Calculated properties

r2SCAN gives La2RhPt9 (Cmmm) a shortest Rh–Pt bond length of 2.67 angstrom, a smallest platinum–platinum separation d_min of 2.69 angstrom and a shortest La–Pt bond length of 3.12 angstrom.
r2SCAN predicts that La2Ni3InGe4 (P-4m2) has a shortest Ni–Ge bond length of 2.38 angstrom, a shortest In–Ge bond length of 2.66 angstrom and a shortest La–Ge bond length of 3.19 angstrom.
r2SCAN gives BaCu4S3 (Pnma) a shortest Cu–S bond length of 2.19 angstrom and a shortest Ba–S bond length of 3.15 angstrom.
r2SCAN+rVV10 gives K2ErYTe4 (P2/m) a shortest Er–Te bond length of 3.07 angstrom, a shortest Y–Te bond length of 3.09 angstrom and a shortest K–Te bond length of 3.46 angstrom.